Computed values

Q: What does PBEsol give for rhombohedral Cu1 Ir1 Lu4 Zn2(10-10) [R-3m] (4.1 Å film)?
A: The density of states within about 0.2 eV of the Fermi energy is 0.840 states/eV per atom.

Q: What does PBE give for low-temperature LaIr2Si2?
A: The density of states within about 0.2 eV of the Fermi energy is 0.376 states/eV per atom.

Q: What does PBE give for a (101)-cut slab of Co1 Mo1 (about 8 Å thick ({111} on the underlying cubic axes), with Rh for the outermost Co)?
A: The density of states within about 0.2 eV of the Fermi energy is 1.196 states/eV per atom.

Task: estimate the PBE result for hcp hafnium(10-10) [P63/mmc] (8.3 Å film).
Answer: density of states within about 0.2 eV of the Fermi energy 1.325 states/eV per atom

Task: estimate the PBE result for the (110) surface of CoNiCu [I4mm] (8.8 Å film).
Answer: density of states within about 0.2 eV of the Fermi energy 1.077 states/eV per atom, near-EF spin polarization -66.51 % and largest local spin magnetic moment μ_spin 1.878 μ_B

Task: estimate the PBEsol result for rutile-type tungsten dioxide(100) (7.4 Å film).
Answer: density of states within about 0.2 eV of the Fermi energy 0.382 states/eV per atom

Q: What does LDA give for a (0001)-cut slab of Tl (thallium) (about 14 Å thick, with In for the outermost Tl)?
A: The density of states within about 0.2 eV of the Fermi energy is 0.560 states/eV per atom.

Q: What does r2SCAN give for rhombohedral Co1 Ni1 O2(11-20) [R-3m] (7.0 Å film)?
A: The density of states within about 0.2 eV of the Fermi energy is 0.478 states/eV per atom.

Q: What does PW91 give for orthorhombic C1 N2 Ta3 [Amm2]?
A: The density of states within about 0.2 eV of the Fermi energy is 0.219 states/eV per atom.

Task: estimate the PBEsol result for hexagonal close-packed zirconium(10-10) (13.8 Å film).
Answer: density of states within about 0.2 eV of the Fermi energy 1.274 states/eV per atom

Task: estimate the PBE result for cubic tantalum carbide.
Answer: density of states within about 0.2 eV of the Fermi energy 0.311 states/eV per atom and Fermi-surface average of vF 9.653 10⁵ m/s

Task: estimate the LDA result for the (001) surface of Al [Fm-3m] (8.1 Å film).
Answer: density of states within about 0.2 eV of the Fermi energy 0.432 states/eV per atom

Task: estimate the PBE result for D023 ZrAl3 [I4/mmm].
Answer: density of states within about 0.2 eV of the Fermi energy 0.266 states/eV per atom

Q: What does PBE+D4 give for tetragonal Se1 Te1(110) [P4/mmm] (11.6 Å film)?
A: The density of states within about 0.2 eV of the Fermi energy is 0.527 states/eV per atom.

Task: estimate the LDA result for the (10-10) surface of Ta2NbC3 [P-3m1] (8.2 Å film).
Answer: density of states within about 0.2 eV of the Fermi energy 0.381 states/eV per atom

Task: estimate the PBEsol result for the (010) surface of HfTa2NbC4 [C2/m] (7.9 Å film).
Answer: density of states within about 0.2 eV of the Fermi energy 0.361 states/eV per atom